Computed values

Zn₂Pt₂ZrSr in P-3m1, no. 164 by r2SCAN -> Zr 4d orbital occupancy per atom 3.2, barycentre of the filled part of the Zr 4d band referenced to the Fermi energy -2.79 eV, Pt 5d orbital occupancy per atom 9.2, barycentre of the filled part of the Pt 5d band referenced to the Fermi energy -3.40 eV, Zn 3d orbital occupancy per atom 10, barycentre of the filled part of the Zn 3d band referenced to the Fermi energy -7.39 eV
MnMgTl₂Br₆ in P2₁/c, no. 14 by r²SCAN+U+rVV10 -> Tl 6s orbital occupancy per atom 2.0, barycentre of the filled part of the Tl 6s band referenced to the valence band edge Ev -3.27 eV, Tl 6p orbital occupancy per atom 0.8, Mn 3d orbital occupancy per atom 5.2, barycentre of the filled part of the Mn 3d band referenced to the valence band edge Ev -3.36 eV, Br 4p orbital occupancy per atom 5.6
borcarite (Ca₄Mg[B₄O₆(OH)₆](CO₃)₂) by r²SCAN+rVV10 -> H 1s orbital occupancy per atom 0.4, barycentre of the filled part of the H 1s band referenced to the valence band edge Ev -6.43 eV, B 2p orbital occupancy per atom 1.0, barycentre of the filled part of the B 2p band referenced to the valence band edge Ev -5.32 eV, C 2p orbital occupancy per atom 1.3, barycentre of the filled part of the C 2p band referenced to the valence band edge Ev -5.69 eV
PtIrFe₂ in P4/mmm, no. 123 by r2SCAN -> Fe 3d orbital occupancy per atom 6.5, barycentre of the filled part of the Fe 3d band referenced to the Fermi energy -3.76 eV, Ir 5d orbital occupancy per atom 8.1, barycentre of the filled part of the Ir 5d band referenced to the Fermi energy -3.51 eV, Pt 5d orbital occupancy per atom 9.0, barycentre of the filled part of the Pt 5d band referenced to the Fermi energy -3.95 eV
In₃Ir₂NiY₃ in P-62m, no. 189 by r2SCAN -> Y 4d orbital occupancy per atom 2.1, barycentre of the filled part of the Y 4d band referenced to the Fermi energy -2.53 eV, Ni 3d orbital occupancy per atom 8.9, barycentre of the filled part of the Ni 3d band referenced to the Fermi energy -1.66 eV, Ir 5d orbital occupancy per atom 8.2, barycentre of the filled part of the Ir 5d band referenced to the Fermi energy -2.34 eV
C₄H₄CdN₄O₆ in P2₁/c, no. 14 by r²SCAN+rVV10 -> Cd 4d orbital occupancy per atom 10, barycentre of the filled part of the Cd 4d band referenced to the valence band edge Ev -6.42 eV, C 2p orbital occupancy per atom 2.8, barycentre of the filled part of the C 2p band referenced to the valence band edge Ev -5.41 eV, O 2p orbital occupancy per atom 4.5, barycentre of the filled part of the O 2p band referenced to the valence band edge Ev -3.35 eV
BaLaBiO4 in Imma by r2SCAN -> Ba 5p orbital occupancy per atom 5.8, barycentre of the filled part of the Ba 5p band referenced to the valence band edge Ev -11.48 eV, La 5d orbital occupancy per atom 1.2, barycentre of the filled part of the La 5d band referenced to the valence band edge Ev -2.74 eV, La 4f orbital occupancy per atom 0.3, barycentre of the filled part of the La 4f band referenced to the valence band edge Ev -1.72 eV
InCu₃Ba₄ in Pmm2, no. 25 by r2SCAN -> In 5p orbital occupancy per atom 3.2, barycentre of the filled part of the In 5p band referenced to the Fermi energy -1.22 eV